First-principles data

| formula | system | theory | effective coordination number of nitrogen | average bond length of N [angstrom] |
|---|---|---|---|---|
| Al0.83Sc0.17N in the flat-layer P6_3/mmc-type hexagonal structure (planarity imposed), 16.7% of cation sites occupied by La | 0 GPa, Al32Sc8La8N48 quasirandom supercell, single configuration | r²SCAN+rVV10 | 3.6 | 1.993 |
| GaN (wurtzite), Mg content 16.7% and Nb content 8.33% of cation sites | 0 GPa, Ga36Mg8Nb4N48 quasirandom supercell, single configuration | r²SCAN+rVV10 | 3.9 | 1.964 |
| layered hexagonal phase of Al0.67Sc0.33N with germanium on 6.25% of the cation sites and a compensating cation-vacancy concentration of 2.08% of those sites, constrained to stay flat | 0 GPa, Al28Sc16Ge3N48 quasirandom supercell, single configuration | r²SCAN+rVV10 | 4.4 | 2.006 |
| rock-salt Ga0.75Sc0.25N doped with 16.7 at.% Al (cation basis) | 0 GPa, Ga28Sc12Al8N48 quasirandom supercell, single configuration | r²SCAN+rVV10 | 5.9 | 2.124 |
| La-substituted wurtzite Al0.75Sc0.25N (16.7% cation-site substitution) | (0001) film, +1% biaxial strain, one Al28Sc12La8N48 SQS | r²SCAN+rVV10 | 3.4 | 1.979 |
| zinc-blende-type GaN alloyed with Ca and Hf at cation fractions of 8.33% and 8.33%, respectively | 0 GPa, Ga40Ca4Hf4N48 quasirandom supercell, single configuration | r²SCAN+rVV10 | 3.8 | 1.969 |
| wurtzite Al0.75Sc0.25N doped with Si (6.25% of cation sites), charge-compensated by cation vacancies (2.08% of cation sites) | (0001) film, +2% biaxial strain, one Al32Sc12Si3N48 SQS | r²SCAN+rVV10 | 3.6 | 1.927 |
| wurtzite AlN with Mg on 4.17% of the cation sites and Si on 4.17% of the cation sites | stress-free, one quasi-random Al44Mg2Si2N48 cell | r²SCAN+rVV10 | 3.9 | 1.885 |
| B3-type Al0.75Sc0.25N with B at 4.17% cation-site occupancy | 0 GPa, Al34Sc12B2N48 quasirandom supercell, single configuration | r²SCAN+rVV10 | 3.7 | 1.908 |
| Mg/Ta co-substituted AlN in the layered hexagonal phase, kept flat, with cation-site fractions of 4.17% and 2.08%, respectively | 0 GPa, Al45Mg2TaN48 quasirandom supercell, single configuration | r²SCAN+rVV10 | 4.7 | 1.952 |
| layered hexagonal (held flat) Al0.75Sc0.25N with Be on 6.25% of the cation sites and compensating vacancies on 2.08% of the N sites | stress-free, one quasi-random Al33Sc12Be3N47 cell | r²SCAN+rVV10 | 4.5 | 1.979 |
| rock salt Al0.67Sc0.33N with La on 8.33% of the cation sites | stress-free, one quasi-random Al28Sc16La4N48 cell | r²SCAN+rVV10 | 4.7 | 2.079 |
| GaN (wurtzite), Mg content 16.7% and Hf content 16.7% of cation sites | 0 GPa, Ga32Mg8Hf8N48 quasirandom supercell, single configuration | r²SCAN+rVV10 | 3.9 | 1.985 |
| lithium and zirconium co-doped GaN, rocksalt phase, at 4.17% and 8.33% of the cation sites, respectively | 0 GPa, Ga42Zr4Li2N48 quasirandom supercell, single configuration | r²SCAN+rVV10 | 5.8 | 2.119 |
| zinc-blende-type AlN alloyed with Mg and Hf at cation fractions of 12.5% and 12.5%, respectively | 0 GPa, Al36Mg6Hf6N48 quasirandom supercell, single configuration | r²SCAN+rVV10 | 3.9 | 1.929 |
| Ga0.75Sc0.25N in the flat-layer P6_3/mmc-type hexagonal structure (planarity imposed), 8.33% of cation sites occupied by Gd | 0 GPa, Ga32Sc12Gd4N48 quasirandom supercell, single configuration | r²SCAN+rVV10 | 3.9 | 2.039 |